First-principles data

- amorphous Hf0.7Ba0.18Ti0.12O1.82: r2SCAN with HSE06's shift (remark: a learned potential made the glass) calculated Tauc gap 4.58 eV, refractive index at 633 nm 2.025
- amorphous Ge0.43Se0.43Sn0.14: r2SCAN with HSE06's shift (remark: a learned potential made the glass; this method failed a lab check: Tauc gap, between like materials) calculated Tauc gap 0.594 eV